First-principles data

[GLLB-SC] SiWO5 [Pm] (remark: doubtful): conduction-band effective mass = 2.08 m_e
[GLLB-SC] defect stannite ZnIn2Se4: conduction-band effective mass = 0.14 m_e
[DFT-PBEsol] Sn3Ge3N8 [P-6], +1% uniaxial strain along [1-100] (remark: doubtful: the differences between the cells may be largely numerical noise or rounding): conduction-band effective mass = 0.16 m_e
[DFT-r2SCAN] Cd3Hg3Be5ZnS12 [P31m], under biaxial strain of -1.5% in the (0001) plane: conduction-band effective mass = 0.21 m_e
[DFT-PBEsol] Al4PAs3 [Pmm2], +2.25% biaxial strain in the (001) plane, other dimensions held (remark: doubtful): conduction-band effective mass = 0.32 m_e
[rev-vdW-DF2] Ge2NBr [Pmn21], lattice parameters set to Ge2NCl values: conduction-band effective mass = 0.29 m_e
[r²SCAN+rVV10] PbBi2TiO6 [R32], at a pressure of 6 GPa: conduction-band effective mass = 3.04 m_e
[r²SCAN+D3(BJ)] MgZnCl4 [P-4m2], +2% uniaxial strain along [110], other dimensions held: conduction-band effective mass = 0.46 m_e
[LAK] Ba3HfSn2O9 [Cmmm]: conduction-band effective mass = 0.32 m_e
[DFT-r2SCAN] ordered SnS0.5Se1.5, 2D sheet (remark: doubtful): conduction-band effective mass = 0.33 m_e
[DFT-PBE] cubic double perovskite Sr2AlSbO6: conduction-band effective mass = 0.28 m_e
[DFT-PBE] CaSnTi2O6 [Pmm2] (remark: doubtful): conduction-band effective mass = 1.08 m_e
[DFT-PBE] ordered Sn0.5Si0.5C [P-4m2], under uniaxial strain of +0.8% in the [100] direction: conduction-band effective mass = 0.31 m_e
[DFT (LDA)] Sr2ZrTiO6 [P4/mmm]: conduction-band effective mass = 0.54 m_e
[PBE+D3(BJ)] Al2PSb [R3m], at 4 GPa: conduction-band effective mass = 0.33 m_e
[rVV10] alpha-ZrNCl (remark: doubtful): conduction-band effective mass = 0.54 m_e
[PBE+D3(BJ)] WMoS2Se2 [Pm], under biaxial strain of +3% in the (001) plane: conduction-band effective mass = 0.43 m_e
[DFT-PBEsol] matlockite-type BaFCl, at a pressure of 1.5 GPa: conduction-band effective mass = 0.53 m_e
[DFT-PBEsol] TiSiC2 [P3m1] (remark: doubtful): conduction-band effective mass = 0.91 m_e
[DFT-PBEsol] orthorhombic perovskite SrZrO3 [Pnma]: conduction-band effective mass = 0.68 m_e
[DFT-PBEsol] ZnGeCSe [I212121], (100) biaxial strain, ε_∥ = +4.5%, ε_⊥ = 0 (remark: doubtful: the gap is so narrow that the bands may be inverted): conduction-band effective mass = 0.37 m_e
[DFT-PBEsol] AgSeVO5 [Pbcm], under biaxial strain of +0.75% in the (100) plane (remark: doubtful): conduction-band effective mass = 0.87 m_e
[DFT-PBEsol] Zn3CdSn2O8 [Pm]: conduction-band effective mass = 0.16 m_e
[DFT-PBE] BaSrTi2O6 [P4/mmm], under uniaxial strain of -0.75% in the [001] direction: conduction-band effective mass = 0.59 m_e